{"formula": "fluorinated monoclinic HfO2(001), with 7.6 bridging F per nm²", "case": "O atom (bonded to H and C, and to Hf of the surface; donating an H bond to O) of intact adsorbed MeOH, coverage 0.95 per nm²", "xc": "r2SCAN on r2SCAN+rVV10 geometries", "remark": "one of several forms of this termination; the surface is metastable, as it has a lower form", "initial-state Bader charge of O (no core hole) [e]": -1.25, "Bader atomic charge q(O) in the core-hole final state, hole charge counted [e]": -0.78, "Bader electrons gained by the adsorbate upon core-hole creation (overestimates the charge transfer)": 0.18}